Task: estimate the LAK ΔSCF on r2SCAN geometries result for an O atom (of a hydroxyl; neighbours Ga at 1.89 Å (which has 4 O), Zn at 2.03 Å (4 O); H at 0.984 Å; 0.98 Å from the defect) at interstitial H (charge +1; as a hydroxyl; nearest metals Ga at 2.3 Å, Ga at 2.4 Å, Zn at 2.6 Å, Zn at 2.6 Å and Ga at 2.9 Å) in InGaZnO4 in the amorphous state (remark: a learned potential made the glass; without the cell's charged background, about 0.2 eV higher per unit of positive charge).
Answer: core-level O 1s binding-energy shift (relative to its element's mean in the defect-free film) 1.60 eV